Sc3MoO7 [C2221]; r2SCAN+U; 300 K effective density of valence-band states NV: 3.4e+19 cm⁻³; VB1–VB2 splitting in the spin channel of the VBM: 0.24 eV; absolute energy difference between the majority- and minority-spin VBMs: 1.06 eV